Computed values

A Cl atom (in Cl2P; bonded to P, and to Hf of the surface) of reacted PCl3 (split into Cl2P (on Hf and O) and Cl (on Hf)) on hydroxylated monoclinic HfO2(-111), with 2.3 terminal OH and 2.3 bridging OH per nm² (coverage 0.76 per nm²) was studied in PBEsol ΔSCF on r²SCAN+rVV10 geometries (remark: its lab check passed, but had no case like this; other products may be lower), where its BE(Cl 2p3/2) relative to E_vac of the surface prior to adsorption (single-line experimental calibration) equals 204.25 eV.